Formula & Space group & Method & Result \\
\hline
RbMg4Tl5 & P4/mmm & r²SCAN & Drude plasma frequency 5.99 eV; Fermi velocity v$_{F}$ (rms) 10.5 ×10⁵ m/s; ρλ 16.0 ×10⁻¹⁶ Ω m²; minimum plasma frequency 2.29 eV; maximum Drude plasma frequency 7.16 eV; resistivity × MFP along the best axis 11.7 ×10⁻¹⁶ Ω m² \\
BiSTe & C2/m & r²SCAN+rVV10 & Drude plasma frequency 0.78 eV; Fermi velocity v$_{F}$ (rms) 4.19 ×10⁵ m/s; ρλ 384 ×10⁻¹⁶ Ω m²; minimum plasma frequency 0.32 eV; maximum Drude plasma frequency 1.19 eV; resistivity × MFP along the best axis 193 ×10⁻¹⁶ Ω m² \\
Sr$_{3}$Zn$_{5}$ & C2/m & r²SCAN & Drude plasma frequency 2.57 eV; Fermi velocity v$_{F}$ (rms) 3.20 ×10⁵ m/s; ρλ 25.9 ×10⁻¹⁶ Ω m²; minimum plasma frequency 2.21 eV; maximum Drude plasma frequency 2.75 eV; resistivity × MFP along the best axis 22.8 ×10⁻¹⁶ Ω m² \\
Gd2Ir2Be & Immm & r²SCAN & Drude plasma frequency 4.18 eV; Fermi velocity v$_{F}$ (rms) 5.40 ×10⁵ m/s; ρλ 16.3 ×10⁻¹⁶ Ω m²; minimum plasma frequency 3.19 eV; maximum Drude plasma frequency 5.57 eV; resistivity × MFP along the best axis 9.70 ×10⁻¹⁶ Ω m² \\
Ni$_{6}$RhW & I4/mmm & r²SCAN & Drude plasma frequency 3.42 eV; Fermi velocity v$_{F}$ (rms) 2.24 ×10⁵ m/s; ρλ 11.5 ×10⁻¹⁶ Ω m²; minimum plasma frequency 3.41 eV; maximum Drude plasma frequency 3.44 eV; resistivity × MFP along the best axis 11.2 ×10⁻¹⁶ Ω m² \\
Ac$_{3}$LaN$_{4}$ & Cmmm & r²SCAN & Drude plasma frequency 0.33 eV; Fermi velocity v$_{F}$ (rms) 2.04 ×10⁵ m/s; minimum plasma frequency 0.32 eV; maximum Drude plasma frequency 0.34 eV; resistivity × MFP along the best axis 966 ×10⁻¹⁶ Ω m² \\
Pt$_{2}$RhS$_{4}$ & Imma & r²SCAN & Drude plasma frequency 2.64 eV; Fermi velocity v$_{F}$ (rms) 2.90 ×10⁵ m/s; ρλ 22.1 ×10⁻¹⁶ Ω m²; minimum plasma frequency 2.54 eV; maximum Drude plasma frequency 2.74 eV; resistivity × MFP along the best axis 20.3 ×10⁻¹⁶ Ω m² \\
Mg2CoIrAs2 & Ibam & r²SCAN & Drude plasma frequency 2.06 eV; Fermi velocity v$_{F}$ (rms) 2.89 ×10⁵ m/s; ρλ 36.3 ×10⁻¹⁶ Ω m²; minimum plasma frequency 1.57 eV; maximum Drude plasma frequency 2.27 eV; resistivity × MFP along the best axis 29.3 ×10⁻¹⁶ Ω m² \\
B$_{4}$La$_{2}$Ni$_{5}$ & C2/m & r²SCAN & Drude plasma frequency 2.76 eV; Fermi velocity v$_{F}$ (rms) 2.98 ×10⁵ m/s; ρλ 20.7 ×10⁻¹⁶ Ω m²; minimum plasma frequency 1.87 eV; maximum Drude plasma frequency 3.33 eV; resistivity × MFP along the best axis 15.8 ×10⁻¹⁶ Ω m² \\
As$_{2}$SbSn$_{3}$ & Fmm2 & r²SCAN+rVV10 & Drude plasma frequency 6.48 eV; Fermi velocity v$_{F}$ (rms) 12.3 ×10⁵ m/s; ρλ 15.1 ×10⁻¹⁶ Ω m²; minimum plasma frequency 2.86 eV; maximum Drude plasma frequency 7.98 eV; resistivity × MFP along the best axis 10.0 ×10⁻¹⁶ Ω m² \\
HfAg3Zn12 & P4/mmm & r²SCAN & Drude plasma frequency 5.74 eV; Fermi velocity v$_{F}$ (rms) 9.23 ×10⁵ m/s; ρλ 14.5 ×10⁻¹⁶ Ω m²; minimum plasma frequency 3.43 eV; maximum Drude plasma frequency 6.59 eV; resistivity × MFP along the best axis 11.2 ×10⁻¹⁶ Ω m² \\
AgCuSnTe$_{3}$ & P2$_{1}$/m & r²SCAN+rVV10 & Drude plasma frequency 3.63 eV; Fermi velocity v$_{F}$ (rms) 5.29 ×10⁵ m/s; ρλ 21.6 ×10⁻¹⁶ Ω m²; minimum plasma frequency 2.91 eV; maximum Drude plasma frequency 3.99 eV; resistivity × MFP along the best axis 18.0 ×10⁻¹⁶ Ω m² \\